| Crystal | System | Theory | Remark | Arrhenius-form activation energy for release of the gaseous product from the surface at 250 °C [eV] | 250 °C desorption rate constant of the gaseous product, as log10(k/s⁻¹) |
|---|---|---|---|---|---|
| hydroxylated α-cristobalite SiO2(101) (4.9 single silanols/nm²) | reaction O-H* + MoCl5 → O-MoCl4* + HCl, supercell area 1.63 nm², p_gas = 10 Pa | transition-state theory on optB88-vdW//r2SCAN+rVV10 | not checked against measurements | 0.40 | 12.9 |
| amorphous Al2O3 with 7.2 OH/nm² | reaction [C2H3O2]* + Ru(tmm)(CO)3 → [C2H3O2]Ru(tmm)(CO)2* + CO (Ru(tmm)(CO)3 = tricarbonyl(trimethylenemethane)ruthenium) at a full inhibitor layer of acetic acid (bound by AcOH + OH* → C2H3O2* + H2O; 5.4 per nm²), less one molecule per cell,, supercell area 1.11 nm², p_gas = 10 Pa | transition-state theory on optB88-vdW//r2SCAN+rVV10 | not checked against measurements; one patch of a glass that a learned potential made; the reference layer relaxed to a lower form; the slab has a lower form; with estimated vibrations | 0.32 | 12.0 |
| amorphous Si3N4 with 4.3 NH2 and 4.3 NH per nm² | reaction NH2* + OctPO3H2 → C8H18O3P* + NH3 (OctPO3H2 = octylphosphonic acid), 2.33 nm² cell, gas at 10 Pa | transition-state theory on rev-vdW-DF2//r2SCAN+rVV10 | not checked against measurements; its edge-sharing tetrahedra may be unusually reactive; one patch of a glass that a learned potential made; other bonds change too; the slab has a lower form; with estimated vibrations | 0.71 | 9.5 |
| amorphous HfO2 with 6.7 OH per nm² | reaction O-H* + Ru(EtCp)2 → O-Ru(EtCp)* + EtCpH (Ru(EtCp)2 = bis(ethylcyclopentadienyl)ruthenium) at a full inhibitor layer of trimethoxy(propyl)silane (bound by Si(nPr)(OMe)3 + H* → SiC5H13O2* + CH4O; 2.5 per nm²), less one molecule per cell,, 1.19 nm² cell, gas at 10 Pa | transition-state theory on ωB97M-V//r2SCAN+rVV10 | not checked against measurements; a surface atom is drawn up, over an unknown barrier; one patch of a glass that a learned potential made; the separated products may be too high; with estimated vibrations | 1.26 | 6.5 |